DFT results

amorphous SiO2 with 4.1 OH per nm², trichloro(cyclopentadienyl)hafnium adsorbed on a full inhibitor layer of (dimethylamino)trimethylsilane (bound by SiMe3(NMe2) + H* → SiC3H9* + C2H7N; 2.8 per nm²), less one molecule per cell,, 1.45 nm² cell by transition-state theory on ωB97M-V//r2SCAN+rVV10 (remark: not checked against measurements; one patch of a glass that a learned potential made; the slab has a lower form; with estimated vibrations) => Arrhenius activation energy of molecular desorption (250 °C) 0.73 eV, log10 of the rate constant of molecular desorption in s⁻¹ (150 °C) 9.0, log10 of the rate constant of molecular desorption in s⁻¹ (250 °C) 10.7, log10 of the rate constant of molecular desorption in s⁻¹ (350 °C) 11.8